Calculated properties

crystal; space group; system; method; result
Ba2Os2O7; Fd-3m; -; PET-OMat-S (machine-learned potential); average volume per atom 14.5 Å³ per atom
In4Ga2P5As; P3m1; +4.5% uniaxial strain along [1-100]; GGA-PBEsol; average volume per atom 24.6 Å³ per atom
Au2Co2O6Te; No. 12; at the lattice parameters of Ag2Co2TeO6; r2SCAN+rVV10; maximum site-projected spin moment 2.655 Bohr magnetons
Ca2CuF8; C2/m; -; GGA-PBEsol; average volume per atom 12.9 Å³ per atom